DFT-PBE predicts that the (11-20) surface of silver indium sulfide (AgInS2) in R-3m, no. 166 (3.8 Å film) has a computed lowest direct bandgap of 2.717 eV. In experiments on bulk AgInS2 (chalcopyrite, I-42d), the band gap is 1.87 eV (direct).

DFT-PBEsol predicts that In substituting for Si in kalsilite (KAlSiO4) in P63 (1 in 6) has a substitution energy of 7.88 eV.

HSE06@PBE gives GeSiO4 in Cmmm a computed band gap of 5.18 eV.

DFT-PBE gives intermetallic Au2AgSn in P-6m2, no. 187 an electronic density of states near the Fermi level (within about 0.2 eV) of 0.443 states/eV per atom and an average band velocity magnitude at E_F of 8.642 10⁵ m/s.